Simulation summary

Q: What does DFT (r2SCAN) give for a neutral vacancy on the Sn sublattice (site 3 of 4) in Sr3Cu2Sn7 [P2/m, monoclinic] (24-atom cell)?
A: The largest shift of a host atom is 0.561 Å.

Task: estimate the DFT (r2SCAN) result for neutral interstitial B in W3CoB3 [Cmcm, orthorhombic] (42-atom cell).
Answer: largest shift of a host atom 0.338 Å

Q: What does r2SCAN+D3(BJ) give for neutral F at an interstitial site in Cd2Sn3ZnO6 [Cm, monoclinic] (24-atom cell)?
A: The largest shift of a host atom is 0.482 Å.

Task: estimate the DFT (r2SCAN) result for neutral interstitial Mg in CaMg8Al4 [C2/m, monoclinic] (26-atom cell).
Answer: largest shift of a host atom 1.737 Å

Task: estimate the DFT (r2SCAN) result for a neutral S interstitial in CaLa5S8 [I-4] (28-atom cell).
Answer: largest shift of a host atom 0.389 Å

Task: estimate the DFT (r2SCAN) result for a neutral Si interstitial in SnSi15 [P3m1] (64-atom cell) (remark: doubtful: a label or description may not fit the structure that was computed).
Answer: largest shift of a host atom 2.583 Å

Task: estimate the DFT (r2SCAN) result for a neutral B interstitial in Zr4RhCo [I422] (24-atom cell).
Answer: largest shift of a host atom 0.462 Å

Task: estimate the DFT (r2SCAN) result for a neutral C interstitial in Sc4PdGa3 [Pmm2] (32-atom cell).
Answer: largest shift of a host atom 0.139 Å

Q: What does DFT (r2SCAN) give for a neutral Zr-on-Fe antisite in Zr2FeAl3 [R-3m, rhombohedral] (24-atom cell)?
A: The largest shift of a host atom is 0.135 Å.

Q: What does DFT (r2SCAN) give for neutral interstitial Te in Sn4S6SeTe [R3m, rhombohedral] (24-atom cell)?
A: The largest shift of a host atom is 0.151 Å.

Task: estimate the DFT (r2SCAN) result for a neutral Zr interstitial in Zr [Fm-3m] (27-atom cell).
Answer: largest shift of a host atom 0.340 Å

Q: What does DFT (PBEsol) give for neutral interstitial Ge in Ge5Si2C9 [Pm, monoclinic] (32-atom cell)?
A: The largest shift of a host atom is 2.940 Å.